[rev-vdW-DF2] FeTaO4 in F222 (remark: doubtful: it includes the strain energy of another functional's geometry): heat of formation = -2.31 eV atom⁻¹
[r²SCAN+D3(BJ)] InPCl6 in P312: heat of formation = -1.00 eV atom⁻¹